First-principles data

formula & system & functional & remark & common logarithm of the forward reaction rate coefficient (per second, from the adsorbed state) at 250 °C \\
\hline
a-HfO$_{2}$ with a surface OH coverage of 6.7 per nm² & reaction O-[C3H9Si]* + ZrCl4 → O-ZrCl3* + [C3H9Si]Cl at a full inhibitor layer of (dimethylamino)trimethylsilane (bound by SiMe3(NMe2) + H* → SiC3H9* + C2H7N; 2.5 per nm²), 1.19 nm² cell, gas at 10 Pa & transition-state theory on ωB97M-V//r2SCAN+rVV10 & not checked against measurements; one patch of a glass that a learned potential made; with estimated vibrations & 1.6 \\